Computed values

Within rVV10, CdSnSeTe [R3m] is found to have a mean carrier speed at the Fermi energy of 4.591 10⁵ m/s.